| Compound | Space group | Case | Method | Remark | Result |
|---|---|---|---|---|---|
| ordered Al0.5Ga3.5C3 | Pm, no. 6 | - | r2SCAN meta-GGA | - | formation energy per atom 0.33 eV/atom |
| Rh6Bi3Te8Se | P1, no. 1 | intermediate pair | r2SCAN meta-GGA | - | computed energy separation between the highest filled and lowest empty states 0.000 eV |
| Sc5Sb4Se | Immm, no. 71 | neutral antimony self-interstitial, 30-atom supercell, referenced to the pure elements | OFR2 | doubtful: it includes the strain energy of another functional's geometry | formation energy 2.80 eV |
| Pd2Au3CuSn6 | P-3m1, no. 164 | - | DFT (PBEsol) | - | lowest Γ-point phonon frequency excluding acoustic modes (imaginary reported as negative) 37.56 cm-1 |
| CsRbBi2O5 | P1, no. 1 | - | DFT (PBEsol) | - | volume 22.7 Å³ per atom |
| Ti5Mo3(1 1 0) slab | P4/mmm, no. 123 | 11.2 Å slab | vdW-DF3-opt2 | - | N(E) within ~0.2 eV of EF 1.413 states/eV per atom |
| ordered W0.75Mo0.25 | C2/m, no. 12 | neutral missing molybdenum atom, 32-atom simulation cell | HSE06 hybrid DFT | - | N(E) within ~0.4 eV of EF 0.383 states/eV per atom |
| K2PuCl6(1 1 0) slab | C2/m, no. 12 | 5.9 Å slab | LDA+U | - | magnetic moment 0.44 μ_B/atom |
| Ca2GaAl2 | C2/m, no. 12 | neutral missing aluminum atom (4-fold site), 30-atom supercell, referenced to the pure elements | DFT (PBEsol) | - | formation energy 1.30 eV |
| MgCd5S4Te2 | P3m1 | neutral S vacancy (site 4 of 4), 36-atom cell, from the pure elements | HSE06 hybrid DFT | - | formation energy 3.08 eV |
| MgIrGe | P4/nmm, no. 129 | - | DFT (PBEsol) | - | volume 17.0 Å³ per atom |
| TaGeSb | - | (100) surface slab, ~7 Å thick, indexed on the ordered crystal's axes | mBEEF | - | N(E) within ~0.2 eV of EF 0.773 states/eV per atom |
| In2HfO5 | Cmcm | (001) surface, 10.7 Å film | DFT (PBEsol) | - | surface energy γ 1.09 J/m^2 |
| In2AlGaSe6 | P1, no. 1 | - | HSE06 hybrid DFT | - | computed electronic band gap 1.97 eV |
| TiTa2Mo6 | P-31m, no. 162 | molybdenum-site manganese, 1 out of 18 | DFT-LDA | - | N(E) within ~0.4 eV of EF 0.686 states/eV per atom |
| HfZr2Rh3 | - | (001) surface slab, ~15 Å thick, indexed on the ordered crystal's axes | optB86b-vdW | - | computed electronic band gap 0.00 eV |
| WC-type ZrSe | P-6m2 | neutral O interstitial, 54-atom cell, Se-rich | r2SCAN meta-GGA | - | formation energy -4.02 eV |
| CaMgNiGe2 | I-4m2 | neutral Mg-on-Ni antisite, 25-atom cell | r2SCAN meta-GGA | - | average outward displacement of the defect's nearest neighbors 0.146 angstrom; maximum host-atom displacement 0.159 angstrom |
| Mg2IrAl3 | R-3m | - | r2SCAN meta-GGA | - | N(E) within ~0.4 eV of EF 0.330 states/eV per atom |
| Hg3STe2(1 0 0) slab | Imm2, no. 44 | 11.2 Å slab | optPBE-vdW | - | ionization energy 5.33 eV |
| Sc6PtBi2 | P31m, no. 157 | neutral bismuth self-interstitial, 27-atom simulation cell | HSE06 hybrid DFT | - | N(E) within ~0.4 eV of EF 0.622 states/eV per atom |
| KTl(10-10) slab | P63/mmc, no. 194 | 13.9 Å slab | HSE06 hybrid DFT | doubtful: it includes the strain energy of another functional's geometry | surface energy γ 0.31 J/m^2 |
| Al3GaPAs2Sb | P1, no. 1 | - | GW (G0W0 from r2SCAN) | - | computed electronic band gap 1.77 eV |
| Ti2MoC2Si | P63mc, no. 186 | neutral silicon-on-carbon antisite defect (next to 3 Mo and 3 Ti), 48-atom simulation cell | r2SCAN meta-GGA | - | N(E) within ~0.4 eV of EF 0.312 states/eV per atom |